Computed values

[HSE06] PbSi7C8 in R3m: average electron effective mass = 0.49 mₑ
[HSE06] tetragonal ZrTi2Ag in P4/mmm: DOS near EF (about ±0.2 eV) = 0.734 states/eV per atom, average band velocity magnitude at EF = 2.683 10⁵ m/s
[GLLB-SC] hexagonal SrCaNI in P-6m2: average electron effective mass = 0.31 mₑ
[LDA] orthorhombic ScSeO in Cmce: volume = 15 A^3/atom
[PBEsol] rhombohedral NiSc2O in R3m (remark: without LO-TO splitting): top zone-centre optical mode = 382 cm^-1
[r2SCAN+rVV10] trigonal PdAuPtSn2 in P3m1, using the PdAuNiSn2 cell parameters: DOS near EF (about ±0.2 eV) = 0.359 states/eV per atom
[PBEsol] tetragonal GaAl3P2Sb2 in P-4m2, +2% [001] uniaxial strain (remark: doubtful): static k value = 13
[r2SCAN50] SnGe3Se8 in P-4: calculated direct band gap = 4.624 eV